Crystal & Case & Method & Remark & Initial-state O 1s core-level shift (CLS) from the mean O binding energy in the defect-free film [eV] & O 1s binding energy shift in the initial-state approximation, relative to the same atom without the defect [eV] \\
\hline
amorphous InGaZnO4 generated with a cooling rate of 3 K/ps & O atom (bonded to 2 In and 1 Ga; 3.99 Å from the defect) at an O vacancy holding one H (charge -1; as H on metal; the missing O was bonded to 1 In, 1 Ga and 2 Zn; nearest metals Ga at 1.2 Å, Ga at 1.7 Å, Ga at 2.8 Å, Zn at 3.0 Å and In at 3.3 Å) & r²SCAN & not checked against measurements; a learned potential made the glass; it may ionize in a larger cell; metals trap two of the electrons, and in HSE06 such forms are almost never as stable as charge +1; without the cell's charged background, about 0.2 eV higher per unit of positive charge; with the core hole its sign may differ & -0.39 & 0.10 \\